Calculated properties

WTe2, sheet, +3% uniaxial strain along a shortest lattice vector / PBE / hole effective mass (harmonic mean over directions) 0.393 m₀ / strain energy per atom 7.968 meV/atom / in-plane uniaxial stress (+ tensile, − compressive) 2.251 N/m
orthorhombic La2TiFeO6 in Amm2 / r²SCAN / formation enthalpy -3.0 eV atom⁻¹
Al4TeSeS2 in P3m1 / rVV10 (remark: without LO-TO splitting) / highest optical phonon frequency at Γ 447 cm^-1
rhombohedral CrZrCN in R3m, -0.5% biaxial strain in the (0001) plane / r2SCAN+rVV10 (remark: not the ground state; doubtful) / strain energy per atom 1.030 meV/atom / average in-plane stress (tensile positive) -2.826 GPa
tetragonal SnCdSe2 in P4/mmm / PBEsol+D3(BJ) / mean density of states in a window of roughly ±0.2 eV centred on EF 0.197 states/eV per atom / average band velocity magnitude at EF 7.455 10⁵ m/s
tetragonal HfZrGe2O8 in P-4m2 / SevenNet-l3i5 (machine-learned potential) / atomic volume 11 Å³/atom
hexagonal HgS (mercuric sulfide) in P63mc, started as P63mc (form 1) / PET-OMat-S (machine-learned potential) / shear modulus (VRH average) 16.35 GPa / E_Hill 44.07 GPa / elastic stiffness coefficient c11 71.27 GPa / elastic stiffness coefficient c12 40.62 GPa / elastic stiffness coefficient c13 31.76 GPa / elastic stiffness coefficient c33 82.61 GPa
hexagonal MnB2 (manganese diboride) in P6/mmm / PBE (remark: not the ground state) / ρ_calc 5.617 g/cm^3 / nearest-neighbor distance averaged over all atoms 1.903 Å / length of lattice vector a 2.984 Å / c-axis length 2.934 Å / average of the 12 shortest interatomic distances from the Mn site 2.263 Å; vs measured: density = 5.34 g/cm³ (hexagonal, theoretical density from lattice), a = 3.009, c = 3.039 Å
monoclinic CoPtPdNi in Pm, +1% biaxial strain in the (001) plane, other dimensions held / PBE / mean density of states in a window of roughly ±0.2 eV centred on EF 1.258 states/eV per atom / spin polarization around the Fermi energy -68.79 % / maximum atom-resolved spin moment 1.937 μB
SnSSe, sheet / HSEsol / computed band-gap energy 1.7 eV
L11 NiCu in R-3m, +2% biaxial strain in the (0001) plane / WC (remark: doubtful) / magnetization M 0.0 μB per atom
BIn2N3 in P3m1 / PBEsol / computed Eg (direct) 0.320 eV